Formula	Symmetry	Case	Method	Result
Al3InNP3	Cm	-	PET-OMat-S (machine-learned potential)	ΔE_f -0.6 eV/atom
cubic BiSnNb₆	Pm3̄	-	HSE06	computed band-gap energy 0.0 eV
Mo2SSe2Te	Pm	-2% biaxial strain in the (001) plane	rVV10	energy relative to the unstrained structure 10.51 meV per atom; mean biaxial stress (tension positive) -3.938 GPa
monoclinic Mg₂CaS₃	C2/m	-	r²SCAN	average high-frequency dielectric constant 4.864; orientationally averaged refractive index in the long-wavelength limit 2.205